Computed values

Crystal  Space group  System  Functional  Remark  ΔE_sub [eV]
Sc4Rh7Ge6  No. 229  Mg_Sc, substitution level 1/8  rev-vdW-DF2  doubtful: it includes the strain energy of another functional's geometry  1.4
Ti4Pt4GeSi3  No. 121  Pb_Si (site 2 of 2), substitution level 1/6  WC  doubtful: it includes the strain energy of another functional's geometry  1.9
Y4RuIr  No. 15  Pd_Ir, substitution level 1/4  r2SCAN meta-GGA  -  0.4
AgPb2ClBr4  C2/m  In substituting for Pb, 1 in 6  r2SCAN meta-GGA  -  1.2
Fe5B2Si  I4/mcm  Cd substituting for Si, 1 in 4  DFT (PBEsol)  doubtful: it relaxed to a cell whose proportions differ from the given one's by over 8%  3.9
In3Ga5Se4S4  No. 156  I_Se (site 4 of 4), substitution level 1/12  HSE06+D3(BJ)  doubtful: it includes the strain energy of another functional's geometry  1.7
Sr3SiO5  No. 130  H_O (5-fold site), substitution level 1/20  HSE06 hybrid DFT  -  6.2
GeSi2  No. 53  B_Si (next to 4 Si), substitution level 1/16  BLYP  doubtful: it includes the strain energy of another functional's geometry  0.8
Mg3Sc4Cu  P4/mmm  Li substituting for Mg (13-fold site), 1 in 12  DFT (PBEsol)  -  0.5
NiP2  Pnnm  Co substituting for Ni, 1 in 8  DFT (PBEsol)  -  -0.5
TiMo2TaS8  No. 187  Re_Mo, substitution level 1/6  HSE06 hybrid DFT  doubtful: it includes the strain energy of another functional's geometry  1.4
G-phase MnAl12  -  Sn_Al, substitution level 1/24  r2SCAN+rVV10  -  0.8